First-principles data

N_2O≡Si dangling bond near the Si(001)/Si4O5N2 interface, 1.9 Å into the amorphous Si4O5N2 from interface 1, total charge 0, reaction: Si-H + HF → Si-F + H2 by HISS (remark: one path at one site in one model; not checked against measurements) → activation barrier in the forward direction 1.86 eV, reverse energy barrier 2.84 eV, energy of the final state relative to the initial state -0.99 eV
beryllium–cesium neutral-atom pair in isolation, minimum-energy electronic state among those found by scalar-relativistic r2SCAN → HOMO eigenvalue at an interatomic distance of 0.125 Å -2.50 eV, HOMO eigenvalue at an interatomic distance of 0.15 Å -2.46 eV, HOMO eigenvalue at an interatomic distance of 0.2 Å -2.44 eV, HOMO eigenvalue at an interatomic distance of 0.25 Å -2.45 eV, HOMO eigenvalue at an interatomic distance of 0.3 Å -2.51 eV, HOMO eigenvalue at an interatomic distance of 0.35 Å -2.65 eV
InAs (space group F-43m), Sc on In's site at the intrinsic stacking fault on (111), charge 0 by r2SCAN (VASP) (remark: not checked against measurements) → ΔE_seg (site adjacent to the fault plane, nearest position, negative = segregation favored) -0.068 eV, change in the fault energy per 1% of sites (of the In sites, estimated for a dilute random solution) -1.4 mJ/m²
the reaction RuO(dmbd)* → Ru(dmbd)* + O* on Ru(0001), dmbd: 2,3-dimethylbutadiene by harmonic transition-state theory on RPBE//rev-vdW-DF2 → log₁₀ of the forward rate constant kf (s⁻¹) at 200 °C 12.0, log₁₀ of the forward rate constant kf (s⁻¹) at 300 °C 12.1, log₁₀ of the forward rate constant kf (s⁻¹) at 400 °C 12.1, log₁₀(k_−1/s⁻¹), reverse step, per site with θ = 1 for each reacting adsorbate, T = 300 °C 5.8
clean C54-TiSi2(001), reaction Hf(NMe2)4 → Hf(NMe2)3* + NMe2* (Hf(NMe2)4 = tetrakis(dimethylamido)hafnium) at a full inhibitor layer of acetic acid (bound by AcOH → C2H3O2* + H*; 3.2 per nm²), less one molecule per cell,, A = 1.57 nm² per cell by r2SCAN+rVV10 (remark: not checked against measurements; other bonds change too; the slab has a lower form) → reaction energy before product desorption, relative to the separated reactants 0.13 eV
monoclinic (P21/c) Hf0.5Zr0.5O2 with Al on 6.25% of the cation sites and compensating vacancies on 1.56% of the O sites, clamped to the polar phase's (111) plane at -2% biaxial strain, in its own lowest orientation, one quasi-random Hf15Zr15Al2O63 cell by r2SCAN (remark: not checked against measurements; the monoclinic phase is strongly distorted) → average clamped static dielectric constant 21.4, εzz(0) at fixed strain, z along the film normal, long axis ≈55° and twofold axis ≈55° from z, z within its acute angle 19.4, average ion-clamped dielectric constant ε∞ 4.60, lowest principal low-frequency permittivity at constant strain, electronic plus ionic 15.6, middle eigenvalue of the static dielectric tensor at fixed strain 20.9, largest eigenvalue of the static dielectric tensor at fixed strain 27.6
low-density amorphous InGaZnO4 (4.75 g/cm³), Zn atom (bonded to 4 O; 3.43 Å from the defect) at interstitial H (charge -1; as a hydroxyl; nearest metals Zn at 2.5 Å, In at 2.6 Å, Zn at 2.6 Å, In at 3.0 Å and Zn at 3.0 Å) by LAK on r2SCAN geometries (remark: such values missed their lab check; a learned potential made the glass; it may ionize in a larger cell; metals trap two of the electrons, and in HSE06 such forms are almost never as stable as charge +1) → QCC C_Q for Zn-67 37.4 MHz
α-cristobalite SiO2(101) surface with 2.4 trimethylsiloxy and 2.4 OH groups per nm², band of the symmetric C-H stretch of CH3 bonded to Si (12 modes per cell), in-plane cell area of 1.6 nm² by rev-vdW-DF2 (remark: one of several forms of this termination) → average bond length for the stretching mode 1.103 Å
amorphous In-Ga oxide (In:Ga = 1:5), Ga atom (neighbours O at 1.93, 1.94, 1.97, 1.97 and 1.98 Å; nearest metal Ga at 2.84 Å; 2.22 Å from the defect) at interstitial H (charge 0; as unbonded H; nearest metals Ga at 2.2 Å, Ga at 2.9 Å, Ga at 3.0 Å, Ga at 3.1 Å and Ga at 3.1 Å) by HSE06 on r2SCAN geometries (remark: a learned potential made the glass; this method's Ga and In couplings were 30 to 70% too small in two measured radicals; the isotropic part lacks core polarization; this form is never the stable one in HSE06) → ⁶⁹Ga isotropic hyperfine coupling constant -102 MHz, smallest-magnitude ⁶⁹Ga A-tensor principal value -85.0 MHz, ⁶⁹Ga hyperfine principal value (intermediate in magnitude) -110 MHz, ⁶⁹Ga hyperfine tensor eigenvalue of greatest magnitude -112 MHz
the gas-phase reaction Rh(CH2CHCHCH2)Cp → Rh(CH2CHCHCH2) + Cp by a collision-limit estimate on r2SCAN-D4//PBE0-D3(BJ) with Lindemann falloff (remark: not checked against measurements) → log k upper limit (base 10, k in s⁻¹) at 300 °C and 100 Pa N2 -18.2
NbAl3 (space group I4/mmm), (102) surface, axes: 3.8 × 3.8 × 8.6 Å by rev-vdW-DF2 (remark: not checked against measurements) → surface energy 2.37 J/m2
p(2×2)-O/Ir(111) (0.25 ML, fcc hollow), C atom (bonded to H and 2 C, and to Ir of the surface; C-C 1.49 to 1.54 Å, C-surface Ir 2.10 Å) of intact adsorbed pyrrole, adsorbed at a surface density of 0.98 × 10¹⁴ per cm² by r2SCAN ΔSCF on r2SCAN+rVV10 geometries (remark: not checked against measurements; a bond of the surface opens) → core-level C 1s binding-energy shift (relative to C bonded to H and 2 C in gaseous pyrrole, after adding the adsorbate-free surface's work function) -0.56 eV, initial-state part of the C 1s shift (relative to C bonded to H and 2 C in gaseous pyrrole, after adding the adsorbate-free surface's work function) 2.46 eV, final-state (screening) part of the C 1s shift (relative to C bonded to H and 2 C in gaseous pyrrole, after adding the adsorbate-free surface's work function) -3.02 eV
β-Si3N4 (0001) with surface densities of 6.0 nm⁻² for NH2 and 6.0 nm⁻² for NH, adsorbed product of the step N-Ta(NMe2)4* + NH3 → N-Ta(NH2)(NMe2)3* + HNMe2 (earlier: Ta(NMe2)5 binds at N-H and loses NMe2 as HNMe2), adsorbed at a surface density of 0.67 × 10¹⁴ per cm² by r2SCAN on r2SCAN+rVV10 geometries (remark: the product may have lower forms) → vacuum level with the adsorbate relative to that of the adsorbate-free surface 0.10 eV
gaseous (CH3)2NC(NH)NCH(CH3)2 by ωB97M-V//ωB97X-D3(BJ) (remark: not checked against measurements) → IE_ad (rearranged cation structure) 5.44 eV
amorphous In-Ga-Zn oxide (In:Ga:Zn = 2:1:1), Zn atom (bonded to 3 O; to 4 O without the defect; 3.18 Å from the defect) at an O vacancy (charge +2; the missing O was bonded to 2 In and 1 Ga; nearest metals In at 2.2 Å, Ga at 2.9 Å, Zn at 3.2 Å, In at 3.4 Å and Ga at 3.8 Å) by HSE06 on r2SCAN geometries (remark: such values missed their lab check; a learned potential made the glass) → QCC C_Q for Zn-67 50.4 MHz
single O-for-Pd substitution in the uppermost atomic plane of Pd(100), O does not stay on-site when relaxed by r2SCAN+rVV10 on rescaled rev-vdW-DF2 geometries (remark: the same calculation in rev-vdW-DF2 missed its lab check on pure metals) → O-for-Pd substitutional energy with μ(O) = E(H2O, gas) − E(H2, gas) and μ(Pd) = E(solid Pd) per atom 1.48 eV, energy of the impurity at this site relative to the same kind of site 3.9 Å deep (negative means more stable here) -1.83 eV
monoclinic ZrO2 (space group P21/c), Rh on Zr's site, charge -1 by r2SCAN (remark: such values missed their lab check, which had only other elements) → initial-state shift in Zr 3d core-electron binding energy (ΔCEBE) from its perfect-crystal value, for a single atom 3.1 Å from the defect center -0.16 eV, initial-state shift in Zr 3d core-electron binding energy (ΔCEBE) from its perfect-crystal value, for a single atom 3.3 Å from the defect center -0.14 eV, Zr 3d binding energy shift from the defect-free crystal in the initial-state approximation, for one atom 3.4 Å from the defect centre (lower value of 2 site types at this distance) -0.20 eV, Zr 3d BE(defective) − BE(pristine), initial state only, single atom, higher-valued of 2 kinds of site at 3.4 Å from the defect centre -0.14 eV, Zr 3d binding energy shift from the defect-free crystal in the initial-state approximation, for one atom 3.6 Å from the defect centre (lower value of 2 site types at this distance) -0.36 eV, Zr 3d BE(defective) − BE(pristine), initial state only, single atom, higher-valued of 2 kinds of site at 3.6 Å from the defect centre -0.27 eV
perovskite SrTiO3/BaZrO3 (110) superlattice, 1 and 1 cation planes in turn, stress-free, space group Fmm2 by r2SCAN+rVV10 (remark: not checked against measurements) → average distance from Ti to its bonded neighbors 1.930 Å, shortest nearest-neighbour bond length at Ti sites 1.805 Å, effective coordination number (ECoN) of Ti 5.1, maximum atomic displacement of Ti relative to its ideal position 0.22 Å, maximum atomic displacement of O relative to its ideal position 0.22 Å
a-Al2O3 (7.2 OH/nm²), reaction O-H* + MoO2Cl2 → O-MoO2Cl* + HCl at a full inhibitor layer of (dimethylamino)trimethylsilane (bound by SiMe3(NMe2) + H* → SiC3H9* + C2H7N; 2.7 per nm²), A = 1.11 nm² per cell by r2SCAN+rVV10 (remark: not checked against measurements; one patch of a glass that a learned potential made; the slab has a lower form) → saddle-point energy relative to the isolated reactants 0.24 eV, activation barrier from the adsorbed state 0.89 eV, reaction energy before product desorption, relative to the separated reactants 0.15 eV, ΔE_rxn (separated reactants → separated products) 0.15 eV
Sr-doped tetragonal (P42/nmc) HfO2 with Sr on 3.12% of cation sites and compensating vacancies on 1.56% of O sites, Hf31SrO63 SQS supercell, one configuration, matched to the polar phase's (001) plane at -2% biaxial strain, own lowest-energy orientation by LDA (remark: the same calculation in r2SCAN+rVV10 missed its lab check; the tetragonal cell is distorted, and is tetragonal only on average) → energy relative to the polar orthorhombic Pca2_1 film 38.2 meV per formula unit
[Sn(H2O)5]²⁺ + C3H4N2 = [Sn(C3H4N2)(H2O)3]²⁺ + 2 H2O (aqueous), ligand, in any protonation state: imidazole by r2SCAN-D4/SMD//B3LYP-D4 with 12 explicit outer waters (remark: the same calculation in ωB97M-V/SMD missed its lab check; the method's mean absolute error on like measurements is 1.9 log units) → log10 K_assoc at T = 25 °C -0.8
the gas-phase dissociative ionization e⁻ + LaCl3(OH2) → LaCl2(OH2)⁺ + Cl + 2 e⁻ by B2GP-PLYP-D3(BJ)//ωB97X-D3(BJ) (remark: not checked against measurements) → thermodynamic threshold energy at 0 K 10.83 eV
a-InZnO (In:Zn = 1:1), O atom (bonded to 3 In and 1 Zn; 3.49 Å from the defect) (the higher in coupling of 2 such) at an O vacancy (charge 0; the missing O was bonded to 1 In and 3 Zn; nearest metals Zn at 1.5 Å, Zn at 1.7 Å, Zn at 1.7 Å, Zn at 2.7 Å and In at 3.0 Å) by HSE06 on r2SCAN geometries (remark: such values missed their lab check; a learned potential made the glass; it may ionize in a larger cell; includes a lasting rearrangement of the glass; the sign means little, as η is near 1) → electric quadrupole coupling constant C_Q of the O-17 nucleus 3.01 MHz
gaseous MnI(CO)4, name: tetracarbonyliodomanganese by ωB97X-D3(BJ) → distance between the manganese and iodine atoms 2.524 Å, min. Mn-C distance (centre to ligand) 1.816 Å, maximum centre-to-ligand Mn–C distance 1.882 Å, smallest C–Mn–C valence angle 92 degrees, θ_max(C–Mn–C) 173 degrees, smallest ∠(C–Mn–I) 87 degrees